First-principles data

Within DFT-r2SCAN, a (111) slab of tetragonal Mg-Ag-Zn compound Mg4AgZn in I422 is found to have a γ_surf of 0.93 J m-2.